{"formula": "intermetallic CaLaZn10", "sg": "Pmmm", "xc": "DFT (r2SCAN)", "Vzz at the Ca nucleus [×10²¹ V/m²]": 1.00, "EFG asymmetry parameter η at the Ca site": 0.09, "Ca quadrupolar coupling constant CQ (absolute value) [MHz]": 0.983, "maximum calcium nuclear quadrupole resonance (NQR) frequency [MHz]": 0.211, "Vzz at the La nucleus [×10²¹ V/m²]": -1.06, "EFG asymmetry parameter η at the La site": 0.84}